Simulation summary

| Compound | Symmetry | Method | Remark | Computed VBM-to-CBM gap of the insulating spin channel [eV] |
|---|---|---|---|---|
| PrMn7O12 | R-3 | r2SCAN+U | 4f levels left out | 4.07 |